Calculated properties

Li2AuSn intermetallic [F-43m] by PBEsol with the coupling to phonons -> electronic specific heat coefficient γ 3.30 mJ/(mol K²)
ZrTc2 intermetallic [Fd-3m] by PBEsol with the coupling to phonons -> electronic specific heat coefficient γ 22.21 mJ/(mol K²)